Simulation summary

| compound | system | method | remark | energy of the conduction valley at 0.21 of the way from Γ to Z relative to the band edge (undoped host) [eV] | change on doping in the energy of the conduction valley at 0.21 of the way from Γ to Z relative to the band edge [eV] | energy of the conduction valley at R relative to the band edge (undoped host) [eV] | change on doping in the energy of the conduction valley at R relative to the band edge [eV] |
|---|---|---|---|---|---|---|---|
| InAlP2 (P-4m2) with Mg on 6.25% of the Al sites (6.8×10²⁰ cm⁻³) | ordered alloy, periodic array of neutral dopants, at the undoped r2SCAN lattice, no spin-orbit coupling | HSE06 on r²SCAN geometries | not checked against measurements | 0.135 | 0.001 | 0.323 | -0.017 |